Simulation summary

formula & space group & case & theory & result & lab value \\
\hline
diamond (C) & - & -1.6% equibiaxial strain in (001) & DFT (PBEsol) & mass per unit volume 3.664 g cm⁻³; average distance from each atom to its closest neighbor 1.524 Å; shortest C–neighbor distance in the first coordination shell 1.524 Å; longest C–neighbour distance in the first coordination sphere 1.524 Å; lattice strain Δd/d$_0$ of the (001) planes 0.428 % & unstrained C (diamond, Fd-3m): density 3.513 g/cm³ (293 K, gem quality) \\
zinc blende ZnSe & F$\bar{4}$3m & [001] axis strained uniaxially by -1.6% & DFT (PBEsol) & mass per unit volume 5.394 g cm⁻³; average distance from each atom to its closest neighbor 2.435 Å; shortest Zn–neighbor distance in the first coordination shell 2.435 Å; longest Zn–neighbour distance in the first coordination sphere 2.435 Å; average lateral strain 0.610 % & unstrained ZnSe (zincblende, F-43m): density 5.27 g/cm³ \\
HfTaB$_4$ & Pmmm & - & DFT (PBEsol) & mass per unit volume 11.91 g cm⁻³; average distance from each atom to its closest neighbor 2.009 Å; avg. distance from Hf to its 12 NNs 2.461 Å; avg. distance from Ta to its 12 NNs 2.453 Å & - \\
zinc blende AlAs & F$\bar{4}$3m & [001] axis strained uniaxially by -0.8% & DFT (PBEsol) & mass per unit volume 3.701 g cm⁻³; average distance from each atom to its closest neighbor 2.458 Å; shortest As–neighbor distance in the first coordination shell 2.458 Å; longest As–neighbour distance in the first coordination sphere 2.458 Å; average lateral strain 0.271 % & unstrained AlAs (zincblende, F-43m): density 3.76 g/cm³ (calculated from lattice parameter) \\